Simulation summary

Calculations on anatase TiO2 (110) (bulk I41/amd, free-standing slab, 12 cation layers) (H2O adsorbed on both faces, 3 per 25 Å² on each) with r2SCAN+rVV10 (remark: not checked against measurements) yield a surface excess stress parallel to the cell edge of length 5.34 Å (positive values indicate tension) of 0.22 N/m, a surface stress ⊥ 5.34 Å cell edge (+ tensile, − compressive) of 0.53 N/m and an absolute in-plane shear surface stress parallel to the 5.34 Å cell edge of 0.82 N/m.